First-principles data

Q: What does r²SCAN ΔSCF on r²SCAN+rVV10 geometries give for a surface Al atom (bonded to F and 3 N; 1.7 Å below the adsorbate-free surface's top heavy atom) beside intact adsorbed HNMe2 on partially F-terminated AlN(0001) (three F to every four top Al atoms) (1.00 nm⁻² coverage) (remark: its lab check passed, but had no case like this; the slab has an unscreened polarization field; the slab's own field lowers the top's lines by roughly 0.55 eV against the substrate's; its calibration, in a metal, may not carry over; a bond of the surface opens)?
A: The Al 2p3/2 BE (vs. E_vac of the adsorbate-free surface, one-point calibration to experiment) is 79.77 eV.

Task: estimate the r²SCAN ΔSCF on r²SCAN+rVV10 geometries result for an Al atom (bonded to 3 N, and to O of the surface) of intact adsorbed Al(NMe2)3 on hydroxylated α-Al2O3(0001) slab carrying 15.3 bridging OH groups per square nanometer of surface (0.73 nm⁻² coverage) (remark: its lab check passed, but had no case like this; its calibration, in a metal, may not carry over).
Answer: Al 2p3/2 BE (vs. E_vac of the adsorbate-free surface, one-point calibration to experiment) 77.42 eV